Calculated properties

[LDA] BrMn2P in #160 (remark: doubtful): DOS near EF (about ±0.2 eV) = 0.474 states/eV per atom, electron spin polarization in an energy window around EF = -30.54 %
[PBE] GeNi3PdSi3 in #6: DOS near EF (about ±0.2 eV) = 0.318 states/eV per atom
[PBE] C2NbTa in #187, at 5 GPa, starting from the P3m1 structure: DOS near EF (about ±0.2 eV) = 0.447 states/eV per atom, average band velocity magnitude at EF = 5.917 10⁵ m/s, enthalpy relative to the P-6m2 phase = 2.58 meV/atom
[PBE] CGeSnTi in #156: DOS near EF (about ±0.2 eV) = 0.713 states/eV per atom
[PBE] SiSn in #194: DOS near EF (about ±0.2 eV) = 0.524 states/eV per atom, average band velocity magnitude at EF = 10.51 10⁵ m/s
[PBEsol] Sb5Sn3 in #8, cell parameters taken from Bi3Sb5: DOS near EF (about ±0.2 eV) = 0.400 states/eV per atom
[PBE] CuO2Sn, two-dimensional (2D) nanosheet (remark: doubtful): DOS near EF (about ±0.2 eV) = 0.268 states/eV per atom
[PBE] CdFe3Sn in #160, under biaxial strain of +1.5% in the (0001) plane: DOS near EF (about ±0.2 eV) = 0.920 states/eV per atom, electron spin polarization in an energy window around EF = -42.98 %, highest spin moment of any atom = 2.271 Bohr magnetons, strain energy = 3.789 meV/atom, mean in-plane normal stress in the tension-positive convention = 2.769 GPa